When SnGeTe$_{2}$ (R3m) (temperature: 300, bands: hse06, carriers: holes, doping: 19) is calculated with strained cells' levels (r2SCAN, without spin-orbit coupling), the valence-band deformation potential is 3.2 eV. We ran r2SCAN on PdGe$_{2}$O$_{6}$ (P4$_{2}$/mnm) and found that its formation energy is -1.36 eV/atom. We ran r2SCAN+U on Mn4B6O13 (I-43m) and found that its volumetric mass density is 3.71 g/cm³ and its formation energy ΔE$_{cp}$ relative to the most competing phases is -2 meV atom⁻¹. When the (122) surface of Ag3CdIn4 (Amm2) is calculated with r2SCAN+rVV10, the surface energy σ is 0.64 J m-2. When the SrCsAsSe$_{4}$ (010) surface (P2$_{1}$) is calculated with r2SCAN+rVV10, the surface energy σ is 0.30 J m-2. When Rh$_{2}$Li$_{3}$Ge (P$\bar{3}$m1) is calculated with r2SCAN, the formation energy is -0.39 eV/atom. We ran r2SCAN on Nb$_{4}$Ta$_{2}$Ba$_{3}$Si$_{4}$O$_{26}$ (Cm) and found that its rigidity modulus is 70 GPa and its elastic modulus (E) is 169 GPa. When the (221) surface of L12 TiAl3 (Pm-3m) is calculated with r2SCAN, the surface energy σ is 1.39 J m-2. When SrLaVMoO6 (P21) is calculated with r2SCAN, the calculated minimum direct band gap is 0.16 eV. We ran Boltzmann equation in r2SCAN, with Be's mass set to 65.4 on WBe$_{3}$N$_{4}$ (Pmn2$_{1}$) (temperature: 300, mass of: Be, mass: 65.4) and found that its κ$_{l}$,avg (300 K, BTE, r2SCAN, mass of one element modified) is 22.35 W/m·K, its phonon thermal conductivity κ$_{ph}$ in the highest-κ direction at 300 K, from the Boltzmann equation with r2SCAN and a modified mass for one element is 23.03 W/m·K, its r2SCAN BTE phonon thermal conductivity κ$_{ph}$ in the direction of poorest heat conduction at 300 K, with one element assigned a different mass is 21.35 W/m·K, its ratio of κ$_{ph}$ along the most conductive direction to that along the least conductive at 300 K with one element assigned a different mass (Boltzmann transport, r²SCAN meta-GGA) is 1.08, its mean phonon thermal conductivity of the isotopically pure crystal at 300 K from the Boltzmann transport equation in r2SCAN, with the mass of one element altered is 22.59 W/m·K and its mean relative phonon linewidth at 300 K (BTE, r2SCAN, one element's mass changed) is 1.14 %. When Zn$_{8}$BeAs$_{6}$ (Pmma) is calculated with HSE06, the calculated minimum direct band gap is 0.67 eV. We ran Boltzmann equation in PET-MAD, on a structure that the potential relaxed and DFT didn't on TaGaBa$_{2}$O$_{6}$ (Fm$\bar{3}$m) (temperature: 300) and found that its average κ$_{L}$ at 300 K (MLIP, BTE) is 9.59 W/m·K, its κ$_{ph}$ at 300 K along the most thermally conductive direction, from the BTE using a machine learning potential (MLP) is 9.59 W/m·K, its lattice thermal conductivity along the least conductive direction at 300 K (BTE, machine-learned potential) is 9.59 W/m·K, its ratio of κ$_{L}$ along the most conductive direction to that along the least conductive at 300 K (Boltzmann transport, ML interatomic potential) is 1.00, its MLIP-BTE average κ$_{lat}$ at 300 K with no isotope scattering is 9.65 W/m·K and its mean ratio of phonon linewidth to phonon frequency at 300 K from the Boltzmann equation with MLIP force constants is 1.82 %.